First-principles data

Crystal, System, Functional, Remark, Result
cation-codoped polar orthorhombic HfO2 containing In (12.5% of cation sites) and Ta (12.5% of cation sites), "zero stress, single Hf24In4Ta4O64 SQS cell, homogeneous polarization switching with polar and spacer layers interchanged", PBEsol, not checked against measurements, "switching barrier 55.6 meV per formula unit; energy of the reversed state relative to the start, with the dopants left in place 0.0 meV per formula unit; spontaneous polarization (half the charge switched along c) 53.6 μC/cm²"
cation-codoped polar orthorhombic Hf0.5Zr0.5O2 containing Sc (12.5% of cation sites) and Ta (12.5% of cation sites), "zero stress, single Hf12Zr12Sc4Ta4O64 SQS cell, homogeneous polarization switching with polar and spacer layers interchanged", HSE06 on r²SCAN+rVV10 geometries, "not checked against measurements; may be too low, as this method's own top may lie elsewhere; another path to the same state is lower", switching barrier 35.1 meV per formula unit